Calculated properties

Task: estimate the r2SCAN meta-GGA result for tetragonal Cu₅AuGe₂ (I4/mmm, no. 139).
Answer: wavelength at the reflectance minimum 420 nm and dip reflectivity R_dip 45 %

Q: What does r2SCAN meta-GGA give for MoNiRh (Imm2)?
A: The wavelength at the reflectance minimum is 580 nm and the dip reflectivity R_dip is 63 %.

Task: estimate the r2SCAN meta-GGA result for orthorhombic AgZn₃ (Cmcm, no. 63).
Answer: wavelength at the reflectance minimum 690 nm and dip reflectivity R_dip 57 %

Q: What does r2SCAN meta-GGA give for tetragonal Ta₂NbW (P4/mmm, no. 123)?
A: The wavelength at the reflectance minimum is 560 nm and the dip reflectivity R_dip is 46 %.

Q: What does r2SCAN meta-GGA give for Ta2MnFeIr2Zn2 (P-4m2)?
A: The wavelength at the reflectance minimum is 510 nm and the dip reflectivity R_dip is 47 %.

Q: What does r²SCAN+rVV10 give for tetragonal Ba₂CuAg₃Sb₄ (P4̄m2, no. 115)?
A: The wavelength at the reflectance minimum is 710 nm and the dip reflectivity R_dip is 28 %.

Task: estimate the r2SCAN meta-GGA result for hexagonal Y₃Ir₂PdSn₃ (P6̄2m, no. 189).
Answer: wavelength at the reflectance minimum 450 nm and dip reflectivity R_dip 42 %

Q: What does r2SCAN meta-GGA give for LaAgAl6 (P4/mmm)?
A: The wavelength at the reflectance minimum is 660 nm and the dip reflectivity R_dip is 55 %.

Q: What does r2SCAN meta-GGA give for BaPdGa3 (Cmcm)?
A: The wavelength at the reflectance minimum is 440 nm and the dip reflectivity R_dip is 40 %.

Task: estimate the r2SCAN meta-GGA result for FeB4 (Pnnm).
Answer: wavelength at the reflectance minimum 670 nm and dip reflectivity R_dip 28 %

Task: estimate the r2SCAN meta-GGA result for TaRu3 (P63/mmc).
Answer: wavelength at the reflectance minimum 480 nm and dip reflectivity R_dip 58 %

Q: What does r2SCAN meta-GGA give for YZrGa3 (Cmcm)?
A: The wavelength at the reflectance minimum is 420 nm and the dip reflectivity R_dip is 41 %.

Task: estimate the r2SCAN meta-GGA result for La2Mg6Sn3 (P-62m).
Answer: wavelength at the reflectance minimum 540 nm and dip reflectivity R_dip 54 %

Q: What does r2SCAN meta-GGA give for cubic TiRhIrIn (F4̄3m, no. 216)?
A: The wavelength at the reflectance minimum is 520 nm and the dip reflectivity R_dip is 43 %.

Task: estimate the r2SCAN meta-GGA result for orthorhombic ThRu₂B₂ (Fddd, no. 70).
Answer: wavelength at the reflectance minimum 520 nm and dip reflectivity R_dip 47 %

Q: What does r2SCAN meta-GGA give for tetragonal PdGaSb (P4₂/mmc, no. 131)?
A: The wavelength at the reflectance minimum is 520 nm and the dip reflectivity R_dip is 58 %.